amorphous SiO2 surface with an OH density of 4.1 nm⁻², reaction [C5H7O2]* + MoF6 → F* + [C5H7O2]MoF5* at a full inhibitor layer of acetylacetone (enol) (bound by Hacac → C5H7O2* + H*; 0.7 per nm²), 1.45 nm² cell by rev-vdW-DF2//r2SCAN+rVV10 (remark: not checked against measurements; an unconfirmed saddle; one patch of a glass that a learned potential made; the slab has a lower form) -> transition-state energy (relative to the separated reactants) 0.40 eV, activation barrier (from the adsorbed state) 1.00 eV
amorphous Si3N4 with 4.3 NH2 and 4.3 NH per nm², reaction [C5H7O2]* + RuCpEt(CO)2 → [C5H7O2]Ru(C5H5)Et(CO)* + CO (RuCpEt(CO)2 = dicarbonyl(cyclopentadienyl)(ethyl)ruthenium) at a full inhibitor layer of acetylacetone (enol) (bound by Hacac + NH2* → C5H7O2* + NH3; 3.4 per nm²), less one molecule per cell,, 1.16 nm² cell by rev-vdW-DF2//r2SCAN+rVV10 (remark: not checked against measurements; an unconfirmed saddle; its edge-sharing tetrahedra may be unusually reactive; one patch of a glass that a learned potential made; the slab has a lower form) -> transition-state energy (relative to the separated reactants) 1.58 eV, activation barrier (from the adsorbed state) 2.36 eV